First-principles data

a FeCr2Se4(001) slab (C2/m, No. 12) (top layer Se, then Cr, from the bulk band edges) was studied in HSE06, where its surface electron affinity (EA) equals 4.5 eV.